Within GGA-PBEsol, GeC [P2/m] (remark: doubtful: it relaxed to a cell whose proportions differ from the given one's by over 8%) is found to have an electron effective mass m* of 0.10 m_e.

A (100) slab of Pd3Ag4 [Immm, #71] (7.0 Å slab) was studied in WC (remark: doubtful: it includes the strain energy of another functional's geometry), where its specific surface energy equals 1.5 J m⁻².

Within GGA-PBEsol, the (110) surface of Rb2AcOsO6 [Fm-3m] (6.1 Å film) is found to have a theoretical band gap of 0.0 eV.

A (001) slab of DyAgTe2 [P-421m, #113] (4.7 Å slab) was studied in HSE (remark: doubtful), where its theoretical band gap equals 2.6 eV.

Lu substituting for Sr in scheelite SrWO4 [I41/a] (25% Lu) was studied in DD-PBE0 (remark: doubtful: differences from other cells or methods may come from unequal k-meshes, smearings or other settings), where its largest local spin magnetic moment μ_spin equals 0.697 μ_B.

Ba5Ga2Bi5 [C2/m, #12] was studied in PET-OMAD-S (machine-learned potential), where its incompressibility equals 29 GPa.

Within vdW-DF3-opt1, a sheet of InAlTe3 [R3m] (1 layer) is found to have a theoretical band gap of 0.0 eV.

The (001) surface of ErVO4 [I41/a] (8.3 Å film) was studied in HSE, where its electron affinity equals 4.1 eV.

PtNi3Si5 [P3m1] was studied in GGA-PBEsol, where its DOS within ~0.4 eV of EF equals 0.296 states/eV per atom.

A (100) slab of Y2MnAsO8 [I-4m2, #119] (7.1 Å slab) was studied in r²SCAN, where its electron affinity equals 4.9 eV.

The (110) surface of Mg3HfPd4 [P4/mmm] (11.5 Å film) was studied in WC, where its DOS within ~0.2 eV of EF equals 0.462 states/eV per atom.

BaBe2N2 [I4/mcm, #140] was studied in r²SCAN, where its theoretical largest spacing between adjacent energy levels near the Fermi level equals 1.596 eV and its theoretical gap between the highest occupied and lowest unoccupied levels equals 1.596 eV.

A neutral Te vacancy (site 2 of 4) in a sheet of Sb6SeTe8 (30-atom cell) was studied in vdW-DF3-opt2, where its electron affinity equals 4.5 eV.

A La atom occupying a Sr lattice site in SrPt2In2 [P21/m, #11] (25% La-doped) was studied in vdW-DF-cx, where its DOS within ~0.4 eV of EF equals 0.490 states/eV per atom.

A (110) slab of CoNiCu [P4mm, #99] (3.5 Å slab) was studied in r²SCAN, where its work function equals 4.7 eV.

Within DFT-LDA, a neutral P vacancy (site 1 of 2) in P2S7 [P-1, #2] (36-atom supercell) is found to have a M_tot per cell of 1.004 μ_B and a largest local spin magnetic moment μ_spin of 0.278 μ_B.